First-principles data

Q: What does r2SCAN+rVV10 give for In5 cluster on Ru(0001) (most stable structure located, not reacted with the substrate) (remark: this method missed its lab check; a larger cell may hold a lower, longer shape)?
A: The per-atom atomization energy of the supported cluster, to free atoms and the bare surface is 3.65 eV and the energy to split into supported clusters of 3 and 2 atoms is 0.29 eV.

Task: estimate the r2SCAN+rVV10 result for a free-standing wurtzite (P6_3mc) AlN(0001) slab with 2 cation layers (bare, faces named by its polarization as cut) (remark: not checked against measurements; the film left that phase as it relaxed, and what it became depends on the search).
Answer: surface excess energy per unit area relative to the parent crystal, averaged over both sides 1.604 J m⁻², relative energy (bulk P63mc wurtzite taken as zero) 834.3 meV per cation and ΔE<sub>vac</sub> (P+ surface minus P− surface) 0.00 eV